Calculated properties

r2SCAN run on Ca2PdPtN2 (#47) finished: heat of formation = -0.7 eV atom⁻¹
PBEsol run on YScGa2 (#38) finished: lowest zone-centre optic mode frequency (negative when imaginary) = 102.8 cm⁻¹
PET-OMAD-S (machine-learned potential) run on Cu3PS4 (P-43m) finished: speed of sound (longitudinal, polycrystalline) = 5.656 km/s, shear sound speed (polycrystalline) = 2.781 km/s, ΘD (elastic) = 363.4 K
rVV10 run on YFI2 (#194), -3% (11-20) biaxial strain (remark: without LO-TO splitting) finished: highest phonon wavenumber at q = 0 (without LO–TO splitting) = 310 cm⁻¹
r2SCAN run on Ti3TaN (#221) finished: bulk elastic modulus = 188 GPa
r2SCAN run on NiAuIn4 (#123) finished: heat of formation = -0.3 eV atom⁻¹
HSE06 run on VMoSi4C6 (#156) finished: bulk elastic modulus = 230 GPa
HSE06 run on Rb4AuBr3 (#65) finished: heat of formation = -1.5 eV atom⁻¹
MACE-MPA-0 (machine-learned potential) run on CuCdAlS3 (#8), +1% (001) biaxial strain finished: energy relative to the unstrained structure = 1.044 meV per atom, average in-plane stress (tensile positive) = 0.790 GPa
PBEsol run on ZnGa2Se4 (P-42m) finished: calculated energy gap = 1.2 eV; vs experimental value: ZnGa2Se4 (phase not stated): band gap 2.2 eV (298 K, approximate; structure uncertain)
PET-MAD-S 1.6 (machine-learned potential) run on CsAlSbH (#160) finished: second-order elastic constant C44 = 16.59 GPa, ν (Hill average) = 0.232, speed of sound (longitudinal, polycrystalline) = 3.534 km/s, shear sound speed (polycrystalline) = 2.088 km/s, ΘD (elastic) = 223.2 K
HSE06 run on Cs2KRbSe2 (#115) finished: V/N = 46 Å³ per atom
PBEsol run on Zn2Ge2P3Sb (C2) finished: lowest zone-centre optic mode frequency (negative when imaginary) = 73.75 cm⁻¹
PET-OMAD-S (machine-learned potential) run on YO2 (#2) finished: lowest zone-centre optic mode frequency (negative when imaginary) = 44.04 cm⁻¹
MACE-MPA-0+D3(BJ) (machine-learned potential) run on RbK2P (#225) finished: bulk elastic modulus = 30 GPa
HSE06 run on In2GaAlP3Sb (Cm) finished: shortest Al–X distance (X in the first shell) = 2.408 Å, d_max from Al to its first coordination shell = 2.606 Å
PBEsol run on TiSi4C5 (#82), +3.6% biaxial strain in (001), no Poisson relaxation (remark: without LO-TO splitting) finished: highest phonon wavenumber at q = 0 (without LO–TO splitting) = 736 cm⁻¹
r2SCAN run on YPd5Ga (P4/mmm), on the lattice of YPd5Si finished: phonon contribution to the basal-plane electrical resistivity at 300 K = 9.130 μΩ·cm, phonon resistivity ρph parallel to c at T = 300 K = 10.36 μΩ·cm, electron-phonon coupling constant λ = 0.154, electron mean free path at 300 K = 20.14 nm
PBEsol run on lithium boron nitride (Li3BN2) (#136), at a pressure of 10 GPa finished: relative change in volume ΔV/V0 = -10.88 %
MACE-MPA-0 (machine-learned potential) run on B2AsN (P-4m2), +1.5% biaxial strain in the (001) plane, other dimensions held (remark: doubtful: it relaxed to a cell whose proportions differ from the given one's by over 8%) finished: energy relative to the unstrained structure = 5.405 meV per atom, average in-plane stress (tensile positive) = 5.892 GPa
r2SCAN run on SrHfIr2Al (#119) finished: lattice parameter a = 4.272 Å, c lattice constant = 11.37 Å, density = 10.84 g cm⁻³, nearest-neighbor distance averaged over all atoms = 2.760 Å
vdW-DF3-opt1 run on Ta2Ti4C3 (#156) (remark: doubtful: it includes the strain energy of another functional's geometry) finished: heat of formation = -0.7 eV atom⁻¹
r²SCAN+D3(BJ) run on Ba2Ga2TaNbO10 (#2) (remark: doubtful: it includes the strain energy of another functional's geometry) finished: heat of formation = -2.9 eV atom⁻¹
MACE-MPA-0 (machine-learned potential) run on BaSrLaRuO6 (#146), +3% uniaxial strain parallel to [11-20] (remark: not the ground state) finished: energy relative to the unstrained structure = 4.638 meV per atom, applied uniaxial stress (σ > 0 for tension) = 3.437 GPa
r²SCAN+rVV10 run on TaZrN2 (#26) (remark: doubtful: it includes the strain energy of another functional's geometry) finished: heat of formation = -1.3 eV atom⁻¹
optB88-vdW run on CaSnZnSb2 (#36) finished: calculated energy gap = 0.0 eV
r²SCAN+rVV10+SOC run on GeAs2Te4 (R-3m) finished: calculated energy gap = 0.2 eV
r2SCAN run on ZnLaCoAl2 (#123) finished: V/N = 19 Å³ per atom
PET-OMat-S (machine-learned potential) run on TaSiGe (#153) (remark: without LO-TO splitting) finished: highest phonon wavenumber at q = 0 (without LO–TO splitting) = 347 cm⁻¹
PBEsol run on LiNaGeF6 (#149) finished: second-order elastic constant C33 = 43.44 GPa, second-order elastic constant C44 = 16.83 GPa, ν (Hill average) = 0.266, speed of sound (longitudinal, polycrystalline) = 4.240 km/s, shear sound speed (polycrystalline) = 2.394 km/s, ΘD (elastic) = 344.4 K
SevenNet-0 (machine-learned potential) run on YZnGa2 (#123) finished: polycrystalline shear modulus in the Voigt-Reuss-Hill approximation = 26.03 GPa, Hill Young's modulus EH = 68.55 GPa, second-order elastic constant C11 = 84.15 GPa, second-order elastic constant C12 = 53.31 GPa, second-order elastic constant C13 = 48.85 GPa, second-order elastic constant C33 = 90.84 GPa
PET-MAD-S 1.6 (machine-learned potential) run on magnesium germanium nitride (MgGeN2) (#160), -0.5% uniaxial strain parallel to [0001] finished: lowest zone-centre optic mode frequency (negative when imaginary) = 172.3 cm⁻¹, mean κ_lat (T = 300 K) = 54.47 W m-1 K-1, κL perpendicular to c at 300 K = 59.45 W m-1 K-1, κL,c(300 K) = 44.50 W m-1 K-1, isotopically pure lattice thermal conductivity κ_pure at 300 K, averaged over x, y and z = 62.02 W m-1 K-1